Li₄NbCu₃O₈ (C2/m) was studied in revPBE, where its density of states N(E) averaged over approximately EF ± 0.4 eV equals 0.531 states/eV per atom and its largest local spin magnetic moment μ_spin equals 0.001 μB.